* restructured amorphous SiO2 surface bearing free OH groups following uptake of 5.5 HF per nm², 1.45 nm² cell: r2SCAN+rVV10 (remark: a rebuilt layer, which a real surface needn't reach; one patch of a glass that a learned potential made) mean Bader charge before the modification (lifted surface O bonded to 2 H of the added atoms) -1.67 e, mean Bader charge after the modification (lifted surface O bonded to 2 H of the added atoms) -1.22 e
* initially bare tetragonal SrTiO3(001), TiO2-ended, after replacing 9.9 O per nm² by S, 1.21 nm² cell: r2SCAN+rVV10 (remark: a rebuilt layer, which a real surface needn't reach) mean Bader charge before the modification (surface Sr bonded to 2 S of the added atoms) 1.62 e, mean Bader charge after the modification (surface Sr bonded to 2 S of the added atoms) 1.61 e, mean length of the intact back bonds to O before the modification (surface Sr bonded to 2 S of the added atoms) 2.694 Å, mean length of the intact back bonds to O after the modification (surface Sr bonded to 2 S of the added atoms) 2.667 Å